First-principles data

compound	symmetry	case	functional	remark	result
ZnBaOSe	P3m1, No. 156	in the BaZnOTe lattice	r²SCAN	-	calculated minimum direct band gap 1.981 eV
Cd₂SbAsS₄Br₂	Cm, No. 8	-	r²SCAN	doubtful: the cell and its end members may not have kept one structure	enthalpy of mixing ΔH_mix from the C2/m end members CdAsS₂Br and CdSbS₂Br 2.910 meV/atom
double perovskite TaLuBa₂O₆	-	-	r²SCAN	-	E_f -3.5 eV/atom
NbCoO₃	R3̄, No. 148	-	PBEsol	not the ground state	min. optical phonon freq. at Γ (imag. as negative) 132.6 1/cm